compound; system; method; remark; ΔH(298 K) relative to separated reactants [kJ/mol]
GaF2···HF complex in the exit channel of the gas-phase abstraction reaction between GaF3 and atomic hydrogen; S = 1/2; PW6B95-D3(BJ)//ωB97X-D3(BJ); not checked against measurements; -93.9
the reactant complex of the gas-phase ligand exchange Pt(CH3)2(CO)2 + AlCl3 → Pt(CH3)Cl(CO)2 + Al(CH3)Cl2; singlet; PW6B95-D3(BJ)//ωB97X-D3(BJ); not checked against measurements; -75.7
the reactant complex of the gas-phase ligand exchange YCl3 + Si2H6 → YHCl2 + SiH3SiH2Cl; singlet; r2SCAN-D4//ωB97X-D3(BJ); not checked against measurements; -46.7
pre-reaction complex of the gas-phase ligand exchange RhCl(CO)2 + Al(C2H5)3 → Rh(C2H5)(CO)2 + Al(C2H5)2Cl; multiplicity = 1; PBE0-D3(BJ)//ωB97X-D3(BJ); not checked against measurements; -141.2
the reactant complex of the gas-phase ligand exchange RuOF4 + SiH3N(CH3)2 → RuO(N(CH3)2)F3 + SiH3F; singlet; ωB97M-V//ωB97X-D3(BJ); not checked against measurements; -100.4
the reactant complex of the gas-phase ligand exchange MoI4 + AlH(CH3)2 → MoHI3 + Al(CH3)2I; triplet; ωB97M-V//ωB97X-D3(BJ); not checked against measurements; -22.9
complex formed between MoBr4 and SiH3 prior to the gas-phase abstraction yielding MoBr3 and SiH3Br; total spin 3/2; r2SCAN-D4//ωB97X-D3(BJ); not checked against measurements; -55.2
product complex of the gas-phase protolysis Rh(CH2CHCH2)3 + HN(CH3)2 → Rh(CH2CHCH2)2(N(CH3)2) + CH3CHCH2; multiplicity = 1; r2SCAN-D4//ωB97X-D3(BJ); not checked against measurements; 35.5
the reactant complex of the gas-phase abstraction Pt(CH3)2(cod) + CH3 → Pt(CH2)(CH3)(cod) + CH4; "doublet; cod: 1,5-cyclooctadiene"; PBE0-D3(BJ)//ωB97X-D3(BJ); not checked against measurements; -30.5
the product complex of the gas-phase ligand exchange Ir(CH2CHCH2)(CO)3 + Si2H6 → IrH(CO)3 + CH2CHCH2SiH2SiH3; singlet; PBE0-D3(BJ)//ωB97X-D3(BJ); not checked against measurements; -74.5
post-reaction complex for the gas-phase ligand metathesis NbF5 + Si2H6 → NbHF4 + SiH3SiH2F; multiplicity = 1; ωB97M-V//ωB97X-D3(BJ); not checked against measurements; 11.5
pre-reaction complex of the gas-phase ligand exchange Al(CH3)2Cl + AlH3 → AlH(CH3)Cl + AlH2(CH3); multiplicity = 1; ωB97M-V//ωB97X-D3(BJ); not checked against measurements; -128.9
the reactant complex of the gas-phase protolysis MoH2Cp2 + HCl → MoHCp2Cl + H2; singlet; ωB97M-V//ωB97X-D3(BJ); not checked against measurements; -32.4
an intermediate of the gas-phase ligand exchange TiI4 + TiCl4 → TiClI3 + TiCl3I; singlet, with both the old and the new bonds; ωB97M-V//ωB97X-D3(BJ); not checked against measurements; 25.5
reactant complex of the gas-phase ligand exchange Rh(CH2CHCHCH2)Cp + AlCl3 → Rh(CH2CHCHCH2)Cl + AlCpCl2; multiplicity = 1; r2SCAN-D4//ωB97X-D3(BJ); not checked against measurements; -105.8
intermediate of the gas-phase oxidative addition MoCp(CO)(NO) + H2 → MoH2Cp(CO)(NO); singlet, both breaking and forming bonds present; PW6B95-D3(BJ)//ωB97X-D3(BJ) (ωB97X-V for some structures); not checked against measurements; -107.0